Simulation summary

When boundary diffusion of Co in fcc Cu along the Σ11 (332)[1-10] symmetric tilt boundary is calculated with PBEsol (remark: the same calculation in r2SCAN missed its lab check), the migration energy of the Co–vacancy pair on Cu sites along [1-10] is 0.93 eV, the migration energy of the Co–vacancy pair on Cu sites along [11-3] is 1.02 eV, the Co interstitial(cy) migration barrier along [1-10] is 0.44 eV and the Co interstitial(cy) migration barrier along [11-3] is 1.35 eV.